Calculated properties

Crystal & Space group & System & Functional & Remark & Result \\
\hline
silver gallium telluride (Ag3GaTe4) & I-42m, #121 & substitutional Se on the Te site (SeTe), 1 in 16 & HSE & - & DOS within ~0.4 eV of E_F 0.529 states/eV per atom \\
bismuth tin arsenide (Bi2Sn3As6) & Cm, #8 & substitutional vanadium on the Sn site (site 3 of 3), 1 in 9 & GGA-PBEsol & - & DOS within ~0.4 eV of E_F 0.423 states/eV per atom; near-E_F spin polarization 24.18 %; total spin magnetic moment of the cell 2.568 Bohr magnetons; maximum site-projected spin moment 2.192 Bohr magnetons \\
hafnium germanide (Hf3Ge2) & P4/mbm, #127 & - & MS-B86bl & - & DOS within ~0.4 eV of E_F 0.659 states/eV per atom \\
magnesium scandium cobalt boride (MgScCo4B4) & P4/mmm, #123 & - & HISS & - & DOS within ~0.4 eV of E_F 0.262 states/eV per atom \\
ScZr3Zn8 intermetallic & P3m1, #156 & - & r²SCAN+D3(BJ) & - & DOS within ~0.4 eV of E_F 0.852 states/eV per atom \\
ordered Hf0.8Zr0.2S1.8Te0.2 & P3m1, #156 & neutral Hf vacancy (VHf) (site 1 of 4), 45-atom cell & HSE06+D3(BJ) & - & DOS within ~0.4 eV of E_F 0.038 states/eV per atom \\
calcium palladium germanide (CaPd3Ge2) & P63/mmc, #194 & neutral Pd vacancy (VPd) (7-fold site), 36-atom cell & GGA-PBEsol & - & DOS within ~0.4 eV of E_F 0.434 states/eV per atom \\
titanium nickel silicide (TiNi3Si8) & C2/m, #12 & substitutional Al on the Si site (AlSi) (site 2 of 4), 1 in 24 & r²SCAN+SOC & - & DOS within ~0.4 eV of E_F 0.325 states/eV per atom \\
Fe4NiGa2 intermetallic & R-3m, #166 & neutral Ni-on-Fe antisite defect (NiFe) (next to 7 Fe, 4 Ga and 3 Ni), 28-atom cell & HSE & - & DOS within ~0.4 eV of E_F 0.338 states/eV per atom; near-E_F spin polarization -35.37 %; total spin magnetic moment of the cell 43.49 Bohr magnetons; maximum site-projected spin moment 3.069 Bohr magnetons \\
scandium hafnium zirconium nitride (ScHf2ZrN4) & P2/m, #10 & substitutional S on the N site (SN) (next to 3 Hf, 1 Sc and 2 Zr), 1 in 16 & LDA & - & DOS within ~0.4 eV of E_F 0.290 states/eV per atom \\
Au3Cu4InSn8 intermetallic & P3m1, #156 & neutral Cu vacancy (VCu) (site 2 of 4), 48-atom cell & GGA-PBEsol & - & DOS within ~0.4 eV of E_F 0.420 states/eV per atom \\
ruthenium silicide (Ru5Si3) & Pbam, #55 & substitutional Co on the Ru site (CoRu) (next to 7 Ru and 6 Si), 1 in 20 & r²SCAN-L & - & DOS within ~0.4 eV of E_F 0.751 states/eV per atom \\
Ti8Pb3SiN4 & R-3m, #166 & - & HSE & - & DOS within ~0.4 eV of E_F 0.471 states/eV per atom; alloy formation enthalpy from the R-3m parent compounds Ti2PbN and Ti2SiN 36.04 meV/atom \\
ordered Hf0.25Zr0.75P & Pm-3m, #221 & substitutional Sb on the P site (SbP) (next to 2 Hf and 4 Zr), 1 in 16 & mBEEF & - & DOS within ~0.4 eV of E_F 0.443 states/eV per atom \\
tantalum boride (Ta3B2) & P4/mbm, #127 & substitutional vanadium on the Ta site (12-fold site), 1 in 18 & GGA-PBEsol & - & DOS within ~0.4 eV of E_F 0.292 states/eV per atom \\
ordered In0.75Al0.25As & R-3m, #166 & - & HSE & - & DOS within ~0.4 eV of E_F 0.402 states/eV per atom \\
strontium tungsten oxide (SrW4O12) & Im-3m, #229 & neutral W self-interstitial (W(i)), 34-atom cell & HSE12s & doubtful: the cell's symmetry or starting geometry may have kept it from a lower structure & DOS within ~0.4 eV of E_F 0.242 states/eV per atom \\
NiZn6 intermetallic & Cmcm, #63 & substitutional Cd on the Zn site (CdZn) (next to 2 Ni and 7 Zn), 1 in 24 & r²SCAN+rVV10 & - & DOS within ~0.4 eV of E_F 0.249 states/eV per atom \\
LaMn2BSi2 & P4/mmm, #123 & - & r²SCAN+rVV10 & - & DOS within ~0.4 eV of E_F 0.363 states/eV per atom; near-E_F spin polarization -17.01 %; maximum site-projected spin moment 2.799 Bohr magnetons \\
La2CuO4 & Cmce & - & SOGGA11 & - & DOS within ~0.4 eV of E_F 0.157 states/eV per atom \\
K3TiNb2O9 & P-3m1 & neutral K vacancy (site 1 of 2), 30-atom cell & HSE & - & DOS within ~0.4 eV of E_F 0.381 states/eV per atom \\
Ag2Zn3Al2 intermetallic & C2/m, #12 & substitutional Cd on the Al site (CdAl), 1 in 8 & r²SCAN+D4 & - & DOS within ~0.4 eV of E_F 0.298 states/eV per atom \\
indium gallium telluride (In2GaTe3) & P-3m1, #164 & substitutional Sn on the Ga site (SnGa), 1 in 4 & LDA & - & DOS within ~0.4 eV of E_F 0.459 states/eV per atom \\
scandium zirconium arsenide (ScZr2As) & Cmcm, #63 & substitutional Si on the As site (SiAs), 1 in 6 & HSE & - & DOS within ~0.4 eV of E_F 0.617 states/eV per atom \\
Mg2Hf2Pt3 intermetallic & R-3m, #166 & - & r²SCAN & - & DOS within ~0.4 eV of E_F 0.413 states/eV per atom \\
ordered La4PtSeTe1.5S0.5 & C2/m, #12 & - & r²SCAN & - & DOS within ~0.4 eV of E_F 0.697 states/eV per atom; alloy formation enthalpy from the Imma parent compounds La4PtSeS2 and La4PtSeTe2 41.67 meV/atom \\
Ti3Mn8Ga intermetallic & P3m1, #156 & substitutional vanadium on the Ti site (next to 1 Ga, 12 Mn and 3 Ti), 1 in 9 & GGA-PBEsol & - & DOS within ~0.4 eV of E_F 1.122 states/eV per atom \\
NiPtAl intermetallic & Pnma, #62 & - & vdW-DF2 & - & DOS within ~0.4 eV of E_F 0.546 states/eV per atom \\
SrWGaO5 & C2/c & - & rev-vdW-DF2 & - & DOS within ~0.4 eV of E_F 0.363 states/eV per atom \\
TiIr2In & I4/mmm & - & GGA-PBEsol & - & DOS within ~0.4 eV of E_F 0.321 states/eV per atom; Hill-averaged shear modulus G_H 100.2 GPa; isotropic Young's modulus in the Voigt–Reuss–Hill (VRH) scheme 262.9 GPa; elastic stiffness constant C11 320.7 GPa; elastic stiffness constant C12 178.8 GPa; elastic stiffness constant C13 188.1 GPa \\
La4AlSn3 intermetallic & Pmm2, #25 & - & HSE & - & DOS within ~0.4 eV of E_F 0.668 states/eV per atom \\
Mg14NbGa intermetallic & P-6m2, #187 & neutral Mg vacancy (VMg) (next to 12 Mg), 32-atom cell & r²SCAN & doubtful: the average over energy may be far from the value at the Fermi level itself, and can even change the other way & DOS within ~0.4 eV of E_F 0.427 states/eV per atom \\